First-principles data

Calculations on Rb$_2$SrNp$_2$O$_7$ (space group I4/mmm, #139) with r2SCAN+U yield an E$_f$ of -2.9 eV/atom.
With r2SCAN+rVV10, we obtain for Rb$_2$Sr$_2$NpS$_6$ (space group C2/m, #12) an electron effective mass m$_e$* along the b direction of 1.9 m₀, an electron effective mass m* parallel to the reciprocal axis a* of 4.8 m₀ and a c-axis electron effective mass of 12 m₀.
Calculations on Ba$_2$Ag$_2$Au (space group C2/m, #12) with r2SCAN yield a real part of the relative permittivity at 633 nm of -5.9 and an imaginary dielectric function ε$_2$(633 nm) of 11.
With r2SCAN, we obtain for W$_3$CrB$_2$ (space group Fmm2, #42) an electronic density of states at the Fermi level N(E$_F$) of 0.63 per eV per atom.
With r2SCAN with spin–orbit coupling, we obtain for Cs$_3$VO(CO$_3$)(O$_2$)$_2$ (space group Cm, #8) a r2SCAN band gap with spin-orbit coupling of 2.64 eV.
With r2SCAN+rVV10, we obtain for K$_4$Ge(P$_2$S$_6$)$_2$ (space group C2/c, #15) a m$_e$* of 2.90 m₀.
Calculations on RbGd$_2$F$_7$ (space group Cmmm, #65) with r2SCAN yield a Gd–F nearest-neighbor distance of 2.23 Å and a Rb–F nearest-neighbor distance of 3.08 Å.
Calculations on Ba$_4$La$_2$Cu$_6$O$_{13}$ (space group Fmmm, #69) with r2SCAN yield a band gap pressure coefficient of 5.7 meV/GPa, a calculated band gap volume deformation potential of -0.59 eV, a d(log moment)/d(log volume) of 1.54 and a bulk modulus B of 104 GPa.
With HSE06, we obtain for RbCeScCl$_6$ (space group C2/c, #15) a calculated E$_g$ of 1.4 eV.
Calculations on BaCoPuO$_5$ (space group C2/c, #15) with r2SCAN+U yield an effective hole mass parallel to b of 5.2 m₀, a hole effective mass at 9° from the a axis of 8.0 m₀ and an effective hole mass along a direction tilted 9° from the normal to the a–b plane of 22 m₀.
With r2SCAN, we obtain for awaruite (FeNi$_3$) (remark: metallic, and in good metals electrons carry most of the heat) an electronic thermal conductivity at 300 K from the Wiedemann–Franz law (PBEsol) of 370 W/m·K, a ratio of bulk modulus to shear modulus of 2.00, a longitudinal sound velocity of 6.28 km s⁻¹, a shear-wave speed c$_s$ of 3.44 km s⁻¹, a mean sound velocity v$_m$ of 3.84 km s⁻¹, a θ$_{Debye}$ of 516 K and a κ$_{ph}$,min of 1.5 W/m·K. Experiment gives FeNi3 (phase not stated) a Debye temperature of 400 K (calorimetric, approximate value, specific heat).
Calculations on C$_7$H$_6$ClNO$_4$S (space group P-1, #2) with r2SCAN+rVV10 yield a mean Bader basin volume V$_{Bader}$ of C of 10.3 Å3, a mean Bader basin volume V$_{Bader}$ of H of 5.5 Å3, a mean Bader basin volume V$_{Bader}$ of O of 16.6 Å3, a mean Bader basin volume V$_{Bader}$ of N of 6.9 Å3, a mean Bader basin volume V$_{Bader}$ of S of 6.9 Å3 and a mean Bader basin volume V$_{Bader}$ of Cl of 27.6 Å3.
Calculations on Ba$_3$O$_2$(PO$_4$) (space group Cm, #8) with r2SCAN yield a number of 5p electrons per barium atom in filled states of 5.9, a mean energy of the filled barium 5p states measured from the valence band edge of -10.47 eV, a number of 3p electrons per phosphorus atom in filled states of 1.1, a mean energy of the filled phosphorus 3p states measured from the valence band edge of -5.00 eV, a number of 2p electrons per oxygen atom in filled states of 5.2 and a mean energy of the filled oxygen 2p states measured from the valence band edge of -2.04 eV.
Calculations on C$_7$H$_{13}$Cl$_3$HgN$_2$ (space group Cc, #9) with r2SCAN+rVV10 yield an elastic tensor component C$_{44}$ of 4.5 GPa, an elastic tensor component C$_{55}$ of 4.8 GPa, an elastic tensor component C$_{66}$ of 3.5 GPa, an elastic tensor component C$_{15}$ of -2.5 GPa, an elastic tensor component C$_{25}$ of -0.5 GPa and an elastic tensor component C$_{35}$ of 0.3 GPa.
Calculations on Rb4HgAs2 (space group R-3m) with r2SCAN+rVV10 yield a m$_e$* of 0.28 m₀.
Calculations on Ta$_2$Mn$_2$Ir$_2$GaAl (space group P-4m2, #115) with r2SCAN yield a mean Bader basin volume V$_{Bader}$ of Ta of 12.6 Å3, a mean Bader basin volume V$_{Bader}$ of Mn of 12.7 Å3, a mean Bader basin volume V$_{Bader}$ of Ir of 22.4 Å3, a mean Bader basin volume V$_{Bader}$ of Ga of 11.7 Å3 and a mean Bader basin volume V$_{Bader}$ of Al of 5.3 Å3.
With r2SCAN, we obtain for MgAgZn4 (space group F-43m) an elastic tensor component C$_{11}$ of 134 GPa, an elastic tensor component C$_{12}$ of 65.6 GPa and an elastic tensor component C$_{44}$ of 55.5 GPa.
Calculations on A15 niobium-tin (space group Pm-3n, #223) with r2SCAN yield a main component V$_{zz}$ of the EFG tensor at Nb of 5.41 ×10²¹ V/m², an electric field gradient asymmetry η at the niobium nucleus of 0.00, a magnitude of e²qQ/h at the Nb site of 41.8 MHz, a max. NQR freq. (Nb) of 6.97 MHz and a main component V$_{zz}$ of the EFG tensor at Sn of 0.00 ×10²¹ V/m².
With r2SCAN, we obtain for LiBaIn (space group I4/mmm, #139) an unscreened Drude plasma energy of 2.14 eV, a smallest principal value of unscreened ħω_p of 0.74 eV, a lowest plasmon energy of 9.24 eV, a localized surface plasmon resonance quality factor −ε$_1$/ε$_2$ at 633 nm of 0.31, a solar absorptance α$_s$ (opaque) of 49 % and a visible light transmittance of a 10 nm film of 35 %.
Calculations on PdCu$_4$Al$_5$ (space group P4/mmm, #123) with r2SCAN yield a Cu–Al nearest-neighbor distance of 2.56 Å and a Pd–Al nearest-neighbor distance of 2.62 Å.
With HSE06, we obtain for WMnSr2O6 (space group P2_1/c) a calculated E$_g$ of 3.1 eV.
Calculations on Na$_3$Sr$_2$YbBi$_3$ (space group Amm2, #38) with r2SCAN+rVV10 yield a 400–700 nm absorption cross section per volume of a sphere in water in the small-particle limit of 7.0 μm²/μm³ and a 700–1350 nm absorption cross section per volume of a sphere in water in the small-particle limit of 1.2 μm²/μm³.
With r2SCAN, we obtain for ZrTa$_3$C$_4$ (space group Pm-3m, #221) a shear modulus of 223 GPa, an elastic modulus (E) of 540 GPa, a Poisson ratio (ν) of 0.21, a theoretical density of 12.3 g/cm³, a bulk modulus B of 311 GPa and an A$_U$ of 0.17.
With HSE06, we obtain for Ba$_3$Fe(BO$_3$)$_3$ (space group R-3, #148) a calculated direct band gap of 3.72 eV.